1. SiC [Imm2], +1.5% biaxial strain in the (010) plane: HSE06 hybrid DFT calculated band gap 1.2 eV; vs experimental value: unstrained SiC (6H, P63mc): band gap = 2.9 eV